Calculated properties

| compound | system | method | remark | binding energy E_B relative to the NH radical in vacuum (electron chemical potential at the VBM of amorphous In2O3, positive means bound) [eV] | E_b(NH) (free-radical reference, E_F at mid-gap of a-In2O3, positive if bound) [eV] |
|---|---|---|---|---|---|
| V_O+NH near the interface of amorphous HfO2 on amorphous In2O3 | 1.3 Å into the a-In2O3 from interface 1 | hybrid DFT (HSE06) | one site in one model; a nearby site is lower; a lower state of another sort isn't counted; a lower structure may be missing; the passivant doesn't stay bonded at the defect; the defect moves or rebonds away from this site; includes a wider rearrangement of the stack; an unsure charge correction; its depth differs with its charge; not checked against measurements | 9.85 | 5.78 |